MgNi4O8 (R-3m), (01-15) surface by r2SCAN+U (remark: may be polar) -> surface energy 1.14 J/m2
BaLaCuS<sub>3</sub> (Pnma) by HSE06 hybrid DFT -> lattice thermal conductivity in its best direction at 300 K by the Boltzmann equation in HSE06 2.28 W/(m K)